Simulation summary

crystal, symmetry, theory, result
K2SiSeS2, C2/m, r2SCAN+rVV10 shifted to the HSE06 gap, long-wavelength refractive index 1.94; electronic part of the relative permittivity (ε_el) 3.78; real refractive index (589 nm) 2.00; long-wavelength Δn 0.127; Δn at 589 nm 0.151; V-number 22
Ba2HOAt, C2/m, r2SCAN+rVV10 shifted to the HSE06 gap, long-wavelength refractive index 2.00; electronic part of the relative permittivity (ε_el) 3.99; real refractive index (589 nm) 2.06; long-wavelength Δn 0.036; Δn at 589 nm 0.041; V-number 21
sodium aluminum selenide Na2Al2Se3, C2/m, r2SCAN shifted to the HSE06 gap, long-wavelength refractive index 2.28; electronic part of the relative permittivity (ε_el) 5.21; real refractive index (589 nm) 2.43; long-wavelength Δn 0.067; Δn at 589 nm 0.057; V-number 11
calcium tantalum nitride Ca2TaN3, Cmc2_1, r2SCAN shifted to the HSE06 gap, "long-wavelength refractive index 2.46; electronic part of the relative permittivity (ε_el) 6.03; real refractive index (589 nm) 2.64; long-wavelength Δn 0.118; Δn at 589 nm 0.237; E_onset (direct absorption, α = 1/μm) 2.29 eV"